Simulation summary

Q: What does r2SCAN+rVV10 give for a sheet of orthorhombic SiP2 in Pnma (2 layers)?
A: The effective mass of electrons is 0.26 m_e.

Task: estimate the vdW-DF3-opt2 result for Bi2Ti2O7 (bismuth pyrotitanate) in C2/m.
Answer: effective mass of electrons 0.79 m_e

Q: What does r2SCAN give for Li12As2BiP in Imm2?
A: The effective mass of electrons is 0.29 m_e.

Task: estimate the r2SCAN result for barium magnesium yttrium oxide (BaMgY2O5) in Immm.
Answer: effective mass of electrons 0.73 m_e

Q: What does r2SCAN give for sodium indium rhodium selenide (Na2InRhSe4) in P2/m?
A: The effective mass of electrons is 0.33 m_e.

Q: What does HISS give for Li2YO6I in R-3?
A: The effective mass of electrons is 0.91 m_e.

Task: estimate the r2SCAN result for CdSr3CaO5 in Cm.
Answer: effective mass of electrons 0.41 m_e

Q: What does r2SCAN give for Ba2Ca2Sn2AsP3 in Cm (remark: doubtful)?
A: The effective mass of electrons is 0.33 m_e.

Q: What does EV93 give for copper zinc bromide (Cu2ZnBr4) in I-42m?
A: The effective mass of electrons is 0.32 m_e.

Task: estimate the r2SCAN result for Cu2CdSiS2Te2 in Fmm2.
Answer: effective mass of electrons 0.19 m_e

Task: estimate the LDA result for YBiO2I2 in P4mm.
Answer: effective mass of electrons 0.24 m_e

Task: estimate the r2SCAN result for indium cadmium titanium chloride (InCdTiCl6) in P312 (remark: doubtful).
Answer: effective mass of electrons 2.89 m_e

Task: estimate the r2SCAN result for titanium tin oxide (Ti2SnO6) in P-31m.
Answer: effective mass of electrons 0.85 m_e

Q: What does r2SCAN give for SrCu2SiS4 in I-42m (remark: doubtful)?
A: The effective mass of electrons is 0.51 m_e.

Task: estimate the HSE06 result for Ga2AlB2As5 in R3m.
Answer: effective mass of electrons 0.23 m_e

Q: What does r2SCAN give for Cs2KRbTe6 in Cm?
A: The effective mass of electrons is 0.48 m_e.